r²SCAN+rVV10 gives the (11-20) surface plane of Hf2Zr2N3 in R3m (film 4.8 angstroms in thickness) a density of states within about 0.2 eV of the Fermi level of 0.633 states/eV per atom.
PBE+D3(BJ) gives a substitutional zinc impurity at the gallium site in InGaS2 in P-3m1 (doped with 25% zinc and biaxially strained by +0.75% in the (0001) plane) a lattice constant a of 3.751 Å, a lattice constant c of 15.56 Å, a mean distance from the doped site to its 4 nearest neighbours of 2.349 Å and a change in volume per atom of -1.536 %.